First-principles data

formula, system, method, remark, total electron-impact ionization cross section at 12 eV [Å²], total electron-impact ionization cross section at 15 eV [Å²], total electron-impact ionization cross section at 20 eV [Å²], total electron-impact ionization cross section at 30 eV [Å²], total electron-impact ionization cross section at 50 eV [Å²], total electron-impact ionization cross section at 70 eV [Å²]
gaseous AlEtCl2, name: dichloro(ethyl)aluminium, binary-encounter-Bethe (BEB) theory on Hartree-Fock orbitals with an ωB97M-V threshold, not checked against measurements, 0.186, 1.50, 5.01, 9.73, 13.5, 14.1
gaseous BH2(SMe), name: (methanethiolato)borane, binary-encounter-Bethe (BEB) theory on Hartree-Fock orbitals with an ωB97M-V threshold, not checked against measurements, 0.358, 1.34, 3.42, 6.39, 8.63, 8.95
gaseous ZrH2Cl2, name: dichlorodihydridozirconium, binary-encounter-Bethe (BEB) theory on Hartree-Fock orbitals with an ωB97M-V threshold, not checked against measurements; Hartree-Fock's electronic state may differ from DFT's, 0.0909, 1.30, 4.28, 7.84, 10.4, 10.9
gaseous PHCl2, name: dichlorophosphine, binary-encounter-Bethe (BEB) theory on Hartree-Fock orbitals with an ωB97M-V threshold, not checked against measurements, 0.290, 1.29, 3.69, 6.90, 9.37, 9.75
gaseous Si(nPr)F3, name: trifluoro(propyl)silane, binary-encounter-Bethe (BEB) theory on Hartree-Fock orbitals with an ωB97M-V threshold, not checked against measurements, 0.0222, 0.480, 2.33, 6.40, 10.5, 11.9
gaseous Si(O)H(OH), name: hydrido(hydroxo)oxosilicon, binary-encounter-Bethe (BEB) theory on Hartree-Fock orbitals with an ωB97M-V threshold, not checked against measurements, 0.157, 0.671, 1.88, 3.88, 5.71, 6.27
gaseous B(GeH3)Cl2, name: dichloro(germyl)borane, binary-encounter-Bethe (BEB) theory on Hartree-Fock orbitals with an ωB97M-V threshold, not checked against measurements, 0.230, 1.49, 4.54, 8.67, 11.7, 12.1
gaseous SnH3Br, name: bromotrihydridotin, binary-encounter-Bethe (BEB) theory on Hartree-Fock orbitals with an ωB97M-V threshold, not checked against measurements, 0.553, 2.15, 4.69, 7.67, 9.39, 9.33
gaseous TaF5(AsH3), name: (arsine)pentafluorotantalum, binary-encounter-Bethe (BEB) theory on Hartree-Fock orbitals with an ωB97M-V threshold, not checked against measurements; Hartree-Fock's electronic state may differ from DFT's, 0.0277, 0.342, 1.79, 5.68, 9.60, 11.1
gaseous ZrOF2, name: difluorooxozirconium, binary-encounter-Bethe (BEB) theory on Hartree-Fock orbitals with an ωB97M-V threshold, not checked against measurements; Hartree-Fock's electronic state may differ from DFT's, 0.0907, 0.605, 1.77, 3.90, 6.03, 6.93
gaseous ReOF4, name: tetrafluorooxorhenium, binary-encounter-Bethe (BEB) theory on Hartree-Fock orbitals with an ωB97M-V threshold, not checked against measurements; Hartree-Fock's electronic state may differ from DFT's, 0.0256, 0.112, 0.570, 3.02, 5.95, 7.30
gaseous ScCl3(NHMe2), name: trichloro(dimethylamine)scandium, binary-encounter-Bethe (BEB) theory on Hartree-Fock orbitals with an ωB97M-V threshold, not checked against measurements; Hartree-Fock's electronic state may differ from DFT's, 0.143, 2.31, 6.84, 13.2, 18.5, 19.6